DFT results

Au3Cu3Sn5Bi [P3m1]; MACE-MPA-0 (machine-learned potential); volume 22.0 Å^3/atom
RbBi [#123]; PET-OMat-S (machine-learned potential); volume 37.9 Å^3/atom